Within HSE06, LiTa2NbO8 [Cm] (remark: doubtful: it includes the strain energy of another functional's geometry) is found to have an energy of mixing from LiNb3O8 and LiTa3O8 in the Cm structure of 9.299 meV/atom.